Simulation summary

GGA-PBE predicts that MnP-type palladium monosilicide ((001) in-plane biaxial strain of -1.5%) has a largest Pd–ligand distance in the first coordination shell of 2.933 Å and an εzz (z normal to the (001) plane) of 1.548 %.